At the HSE06 level, a B_{i} center in diamond cubic Si (charge 0, spin 1/2, about Cs symmetry, nucleus: Si with 4 Si at 2.35 to 2.36 Å, 5.61 Å from the atom with the most spin, mean of 2 alike) (remark: this charge is never the stable one) shows a spin-up minus spin-down electron count in the atom's Voronoi cell of 0.021 electrons, a l = 0 projected spin population in the atom's PAW sphere of 0.003 electrons and an integrated p spin density inside the atomic PAW sphere of 0.006 electrons.